First-principles data

Compound & Space group & System & Theory & Remark & Result \\
\hline
single W adatom on the Cu(100) surface alloy with 25 at.% Au in the outermost layer & - & - & r2SCAN+rVV10 & not checked against measurements; a lower route may have been missed; a lower site may have been missed; the adatom is metastable, as it's lower once it enters or rearranges the surface; it may sink or react before it hops; the adatom is partly embedded, or the surface buckles under it; functionals disagree on its spin; the added element's arrangement is assumed & hopping barrier along the easiest diffusion direction 0.501 eV; barrier for replacement of a surface-layer atom by the adatom (exchange process) 0.231 eV \\
wurtzite GaN & P63mc & Nb on Ga's site, charge +1, spin 1/2, about C1 symmetry, nucleus: Ga with 4 N at 1.94 to 1.97 Å, 3.29 Å from the atom with the most spin & hybrid DFT (HSE06) & the isotropic part lacks core polarization & A_iso(⁶⁹Ga) 79.7 MHz; ⁶⁹Ga anisotropic hyperfine parameter b (A∥ = a + 2b) 4.32 MHz \\
zinc blende AsIn & - & Mo_In defect, charge +1, 2 unpaired electrons, no free-carrier scattering, 1e20 defects/cm³ & HSE06 (partly with r2SCAN force constants) + T-matrix and Boltzmann transport & the same calculation in r2SCAN missed its lab check on dopants that give free carriers; the defect's scattering is probably a little low; leaves out scattering by the defect's spin or reorientation & mode-averaged phonon-defect scattering rate at 0.5 THz with only the interatomic force constants (IFCs) perturbed 0.030 ns⁻¹; mode-averaged phonon-defect scattering rate at 1 THz with only the interatomic force constants (IFCs) perturbed 1.1 ns⁻¹; mode-averaged phonon-defect scattering rate at 1.5 THz with only the interatomic force constants (IFCs) perturbed 13 ns⁻¹; mode-averaged phonon-defect scattering rate at 2 THz with only the interatomic force constants (IFCs) perturbed 40 ns⁻¹ \\
C-type O3Y2 & - & Ca_Y defect, on the Y site with 6 O neighbours at a mean 2.28 Å, net spin 1 μB at charge 0 and 0 μB at charge -1 & DD-r2SCAN & the same atoms are lower as another defect; such values missed their lab check & effective phonon energy at charge 0, 0/-1 configuration coordinate 31 meV; energy released on relaxing charge state -1 from the equilibrium geometry of charge state 0 to its own 1.41 eV; S (q = -1, from the q = 0 geometry) 35; effective phonon energy at charge -1, 0/-1 configuration coordinate 36 meV; emission FWHM at 0 K for electron capture in charge state 0 0.57 eV \\
reaction of SiCl4 with CH3C(O)OH to form SiCl3OC(CH3)(O) and HCl in the gas phase & - & - & ωB97M-V//ωB97X-D3(BJ) & this method missed its lab check on activation energies; part of the path wasn't followed, so the barrier may be higher & activation enthalpy ΔH‡ at 298 K for the singlet pathway from isolated reactants 56.4 kJ/mol \\
amorphous In-Ga-Zn oxide (In:Ga:Zn = 2:1:2) & - & O atom (bonded to 1 In and 2 Zn; 3.03 Å from the defect) at an O vacancy holding two H (charge 0; as two H on metals; the missing O was bonded to 2 In and 1 Zn; nearest metals Zn at 2.0 Å, In at 2.1 Å, Zn at 2.9 Å, In at 3.1 Å and Zn at 3.4 Å) & LAK on r2SCAN geometries & such values missed their lab check; a learned potential made the glass; includes a lasting rearrangement of the glass & oxygen-17 quadrupolar coupling C_Q 4.96 MHz \\
c-BN & - & Cu on B's site, charge +1, spin 3/2, about Td symmetry, nucleus: B with 4 N at 1.55 to 1.57 Å, 4.44 Å from the atom with the most spin, mean of 12 alike & hybrid DFT (HSE06) & in a test radical the isotropic part was over 25% off the all-electron value & smallest-magnitude ¹¹B A-tensor principal component -0.12 MHz; intermediate-magnitude principal value of the ¹¹B hyperfine tensor -0.93 MHz; boron-11 HFC principal value (largest in magnitude) -1.01 MHz; core polarisation term of the ¹¹B isotropic HFCC 0.08 MHz \\
a free-standing (101) film of 5 cation layers cut from polar orthorhombic (Pca21) ZrO2 & - & polar axis c, bare & one-shot HSE06 on r2SCAN+rVV10 orbitals and geometries & not checked against measurements; it may have no barrier to the lower form; only metastable; the k-mesh can miss a band edge & χ (bulk CBM, P⁺ surface) 0.93 eV; electron affinity E_vac − EC (bulk EC, surface with negative bound polarization charge) 2.32 eV \\
amorphous Ta2O5 with 4.7 OH groups/nm² & - & surface O atom (bonded to 2 Ta; 1.9 Å below the adsorbate-free surface's top heavy atom) beside the adsorbed product of the step O-H* + O-AlMe(OiPr)* → (O)2Al(OiPr)* + CH4 (earlier: AlMe2(OiPr) monomer binds at O-H and loses Me as CH4), coverage 0.79 per nm² & HSE06 ΔSCF on r2SCAN+rVV10 geometries & its lab check passed, but had no case like this; one small patch, and a learned potential made the glass; the surface is metastable, as it has a lower form; the product may have lower forms & BE(O 1s) relative to E_vac of the surface prior to adsorption (single-line experimental calibration) 534.74 eV; O 1s chemical shift referenced to the substrate's own O 1s line -0.57 eV \\
ionization equilibrium [Pb(CH2N5)(H2O)4]⁺ ⇌ H⁺ + [Pb(CH2N5)(OH)(H2O)3] in aqueous media & - & ligand, in any protonation state: 5-aminotetrazolate & r2SCAN-D4/SMD//B3LYP-D4 with no outer waters and a literature proton hydration energy & the same calculation in ωB97M-V/SMD missed its lab check; the method's mean absolute error on like measurements is 4.0 log units & acidity constant pK_a at 25 °C 8.8 \\
cubic Rh & Fm-3m & vacancy-assisted Cd migration, on Rh's site, paired with a vacancy of Rh & RPBE on r2SCAN geometries & the same calculation in r2SCAN missed its lab check on differences between solutes & Q with thermal equilibrium vacancies 3.19 eV; extrinsic diffusion activation energy (fixed vacancy concentration) 1.44 eV \\
the aqueous cleavage of the Ge-Ge bond of Ge(GeH3)(OH)2-GeH3 (a cluster model of germanium) by F⁻ & - & 4 further explicit waters, etchant at 1 mol/L, associative path & LC-ωPBE-D3(BJ)/SMD//B3LYP-D4 & this method missed its lab check & ΔG of the reactant complex vs. separated reactants (25 °C) 23.4 kJ/mol; free energy of the Ge–F bond-forming transition state TS1 relative to the isolated reactants at 25 °C 47.0 kJ/mol; free energy of intermediate 1 (adduct) at 25 °C with respect to the separated reactants 40.7 kJ/mol; Gibbs energy change from the separated reactants to transition state 2 (Ge–Ge bond scission) at 25 °C 125.2 kJ/mol; Gibbs energy of the 2nd intermediate with respect to the infinitely separated reactants at 25 °C (bond ruptured, new group attached to the centre) 115.9 kJ/mol; Gibbs free energy change at 25 °C from the isolated reactants to the third transition state (transfer of hydrogen) 123.3 kJ/mol \\
reaction Ru(chd)(CO)3* → Ru(CO)3* + chd* on Ru(10-15) precovered with 5.9 NH per nm² & - & 1.69 nm² cell, chd: 1,3-cyclohexadiene & r2SCAN+rVV10//rev-vdW-DF2 & the same calculation in rev-vdW-DF2 missed its lab check on clean surfaces' barriers; the layer rearranges into a higher form than its reference, and a lower one may exist; the search may have missed a lower arrangement of the layer; DFT didn't follow the whole path & apparent activation energy relative to the gas-phase reactant -1.82 eV \\
unsupported (101) slab of rutile GeO2 (space group P42/mnm) containing 6 cation layers & - & in-plane lattice relaxed, with areas as cut, bare & r2SCAN+rVV10 & not checked against measurements & mean cation–anion bond length in cation layer 1 (numbered from the surface, average of the two faces) 1.852 Å; mean cation–anion bond length in cation layer 2 (numbered from the surface, average of the two faces) 1.879 Å; mean cation–anion bond length in cation layer 3 (numbered from the surface, average of the two faces) 1.880 Å \\
cubic Si & Fd-3m & Si-site Tl impurity at the 30-degree Shockley partial dislocation, Burgers vector 1/6⟨112⟩, line along ⟨110⟩, glide plane (111), core structure: glide set, with its core atoms paired along the line, one defect per 15.4 Å of line & HSE06 on r2SCAN geometries & the same calculation in r2SCAN missed its lab check & defect–dislocation binding energy for q = -1, positive for attraction 0.53 eV; defect–dislocation binding energy for q = +1, positive for attraction 1.02 eV; defect–dislocation binding energy for q = 0, positive for attraction 0.80 eV \\
hydroxylated (101) face of α-cristobalite SiO2 with 4.9 OH nm⁻² present as single silanols & - & band of the Mo-N stretch of NH2 bonded to Mo (mixed with the motion of the slab's own bonds; one mode per cell) at the reacting site after the step O-MoOCl3* + NH3 → O-MoOCl2(NH2)* + HCl (earlier: MoOCl4 binds at O-H and loses Cl as HCl), 1.6 nm² cell & rev-vdW-DF2 & such values missed their lab check in r2SCAN+rVV10; the product may have lower forms; less sure, as it couples to atoms that were held & harmonic frequency ω 699 cm-1 \\
zinc blende CdTe & F-43m & Cl_Te defect, charge +1, atom: Cd with 3 Te at 2.80 Å and 1 Cl at 2.95 Å, 3.0 Å from the defect & DFT (r2SCAN) & - & net Bader charge on Cd in the ground state 0.67 e; shift in the QTAIM atomic charge of Cd from its value in the defect-free crystal 0.07 e \\
α-AlF3(01-12) plus one AlF3 unit & - & ligand transfer F* + AlCl(CH3)2 → CH3* + AlFCl(CH3), which hands CH3 to the added Al atom (originally bonded to 5 F; already with 1 CH3 in place of as many F), 1.92 nm² cell & HSE06-D3(BJ)//r2SCAN+rVV10 & not checked against measurements & adsorption energy of the unreacted molecule (negative = exothermic) -2.17 eV; E_rxn, isolated reactants to isolated products 0.38 eV; energy of the adsorbed products relative to the separated reactants, before desorption -2.52 eV; desorption energy of the gaseous reaction product 2.89 eV \\
rock salt PbSe & - & Br_Se defect, in the growth that favours it most, with chemical potentials relative to the elements of -1.58 eV for Br and -1.33 eV for Se & r2SCAN+rVV10 with HSE06 band edges + a hydrogenic model with r2SCAN's band mass & not checked against measurements & E_f(q = 0, EF = E_VBM) 0.26 eV \\
amorphous indium gallium oxide with an atomic In:Ga ratio of 2:1 & - & O atom (bonded to 3 In and 1 Ga; 2.53 Å from the defect) at interstitial H (charge +1; as a hydroxyl; nearest metals In at 2.3 Å, In at 2.6 Å, In at 2.7 Å, In at 2.7 Å and Ga at 3.0 Å) & LAK on r2SCAN geometries & such values missed their lab check; a learned potential made the glass & oxygen-17 quadrupolar coupling C_Q -2.09 MHz \\
OH/H-terminated AlN(10-10) (one OH per surface Al, one H per surface N) & - & etch step *Al + *OH + HCl(g) + H2O(g) → *Al-Cl + H2O(g) + H2O(g) (HCl turning OH into H2O, with H2O as the proton's relay), 0.93 nm² cell & RPBE//r2SCAN+rVV10 & not checked against measurements; a higher saddle may lie on the way; the saddle covers only a later part of the step; the surface is metastable, as it has a lower form & ΔE‡ from an intermediate 0.80 eV; E(TS) − E(separated reactants) 0.47 eV; overall activation energy (maximum energy rise from any state to any later state, desorption included) 0.80 eV \\
Br-covered Mo(211) at a coverage of 8.3 Br atoms/nm², starting from the clean surface & - & reaction Br(g) → Br(surface), 0.97 nm² cell & rev-vdW-DF2//r2SCAN+rVV10 & r2SCAN+rVV10 missed its lab check; r2SCAN+rVV10's magnetism here may be an artefact & cumulative average reaction energy up to this coverage, starting from zero -3.89 eV \\
amorphous InGaZnO_x (In/Ga/Zn molar ratio 4/2/3) & - & O atom (bonded to 2 In and 1 Zn; 2.97 Å from the defect) at an O vacancy (charge 0; the missing O was bonded to 1 In, 1 Ga and 2 Zn; nearest metals Ga at 1.5 Å, Zn at 1.7 Å, Zn at 2.1 Å, In at 2.4 Å and Zn at 3.4 Å) & DFT (r2SCAN) & not checked against measurements; a learned potential made the glass; with the core hole its sign may differ & O 1s BE shift (initial state only) vs. mean O BE of the defect-free film -0.09 eV; initial-state O 1s core-level shift (CLS) from the same atom's binding energy in the pristine structure 0.23 eV \\
gas-phase abstraction Pt(MeCp)(CH3)3 + Br → Pt(cyclo[C(CH2)CHCHCHCH])(CH3)3 + HBr & - & - & r2SCAN-D4//ωB97X-D3(BJ) & the same calculation in ωB97M-V missed its lab check on transition metals' reaction enthalpies & ΔH of reaction at 298 K -4.2 kJ/mol \\